Simulation summary

Within HSE, the Ti_Si–P_Si pair in β-silicon nitride (remark: some electrons of P_Si–Ti_Si(-5) may be the host's own; P_Si–Ti_Si(-5) may not be converged; some electrons of P_Si(-3) may be the host's own) is found to have a binding energy (positive if they attract) (Fermi level at the conduction band's bottom) of -1.14 eV.

Within HSE, Ga vacancy in CuAu-ordered GaAlAs2 (P-4m2) (remark: further charges may be stable) is found to have a transition level above valence band (+1/-1) of 0.69 eV, a transition level below conduction band (+1/-1) of 1.16 eV, a transition level above valence band (-1/-2) of 0.81 eV, a transition level below conduction band (-1/-2) of 1.03 eV, a transition level above valence band (-2/-3) of 1.19 eV and a transition level below conduction band (-2/-3) of 0.66 eV.

Within r²SCAN, v_C^{0} in Nb4BC2 (#63) (C-rich limit) is found to have a formation energy of 1.94 eV.

The (10-14) surface plane of C18H6Ca3O12 (#148) (O (out of CaO) termination above HCO (out of H2C4O), half a layer of C4O2, HC3 (out of H2C4O), Ca (out of CaO) and 2 C, from the bulk band edges) was studied in HSE, where its electron affinity equals 3.39 eV.

Within HSE, the C_i–Al_C pair in carbon (#227) (remark: the host may rearrange around Al_C–C_i(-3)) is found to have a net spin moment (charge -3) of 0 μB.

Within HSE, the (001) surface plane of sodium copper trifluoride (#14) (Na termination above F, from the bulk band edges) is found to have an electron affinity of 2.80 eV.

shcherbinaite (vanadium(V) oxide) was studied in r2SCAN+rVV10 with HSE06 band edges, where its p type limit above valence band equals 1.91 eV and its n type limit below conduction band equals -0.38 eV.

The (101) surface plane of Pt2RhSb (#123) (PtSb termination above PtRh) was studied in r²SCAN, where its work function equals 4.49 eV.

The (100) surface plane of TeOF2 (#4) (half a layer of F termination above Te, from the bulk band edges) was studied in HSE, where its ionization potential equals 8.51 eV.

The (001) surface of Ba2V2O7 (P-1) (ending in O over BaO3, from the bulk band edges) was studied in r²SCAN, where its electron affinity equals 2.55 eV.

The (001) surface plane of Fe3Co4Ge (#123) (half a layer of FeGe termination above 2 Co) was studied in r²SCAN, where its work function equals 4.19 eV.

EuTc2O8 (#164) was studied in r2SCAN+rVV10, where its nearest neighbours (Tc–O) equals 1.69 Å and its nearest neighbours (Eu–O) equals 2.38 Å.

H_i in monazite-type strontium selenate (chemical potential limit: equilibrium with host decomposition phases) was studied in r2SCAN with HSE06 band edges, where its formation energy with Fermi level in mid gap equals 1.14 eV.

Within r²SCAN, the (10-11) surface plane of CaCu5-type YCo5 (half a layer of Co termination above Co and Co) is found to have a work function of 4.18 eV.

Within HSE, B migration by the vacancy mechanism in GaN (wurtzite, on Ga's site, paired with a vacancy of Ga, charge -3) (remark: this method missed its lab check) is found to have a migration barrier (in all three dimensions) of 2.14 eV.

Within HSE, the (01-12) surface of Sr3NiNb2O9 (P-3m1) (ending in half a plane of O over SrNbO, from the bulk band edges) is found to have an electron affinity of 2.17 eV.

V_O^{0} in Y2Si3O3N4 (#113) (2c position, (x, y, z) = (0, 0.5, 0.82), oxygen-rich environment) was studied in r²SCAN, where its formation energy equals 5.60 eV.

Within r²SCAN, the (0001) surface plane of mercury (#191) (half a layer of Hg termination above 2 Hg) is found to have a tensile surface stress averaged over directions of 0.2 N/m.

Within r²SCAN, the (001) surface plane of CaAg2 (#74) (2 Ag termination above Ca) is found to have a work function of 3.87 eV.

The Ti_Al–S_N pair in 2H-aluminum nitride was studied in PBE0, where its binding energy (positive if they attract) (S_N(+1) + Ti_Al(+1) → S_N–Ti_Al(+2)) equals -0.50 eV, its binding energy (positive if they attract) (S_N(+1) + Ti_Al(0) → S_N–Ti_Al(+1)) equals 0.50 eV and its binding energy (positive if they attract) (S_N(+1) + Ti_Al(-1) → S_N–Ti_Al(0)) equals 1.43 eV.

N_Si in Sr3SiO (#62) was studied in r2SCAN+rVV10 with HSE06 band edges, where its zero phonon line (hole capture at charge 0) equals 0.37 eV, its relaxation energy (hole capture at charge 0) equals 0.32 eV, its mean phonon energy (hole capture at charge 0) equals 28 meV, its lower bound on the Huang Rhys factor (hole capture at charge 0) equals 11.6 and its classical barrier to nonradiative capture (hole capture at charge 0) equals 0.00 eV.

Interstitial H in 2H-YCuO2 (P63/mmc) was studied in r2SCAN with HSE06 band edges, where its transition level above valence band (+1/0) equals 1.30 eV, its transition level below conduction band (+1/0) equals 2.64 eV, its transition level above valence band (0/-1) equals 2.20 eV and its transition level below conduction band (0/-1) equals 1.75 eV.

The (21-30) surface of 4H-ZnS (P63mc) (ending in ZnS over Zn2S2) was studied in r²SCAN, where its tensile surface stress averaged over directions equals 0.1 N/m.

Si_Cu in Cu2HgSiS4 (#31) was studied in HSE, where its transition level above valence band (+3/+1) equals 0.52 eV and its transition level below conduction band (+3/+1) equals 1.12 eV.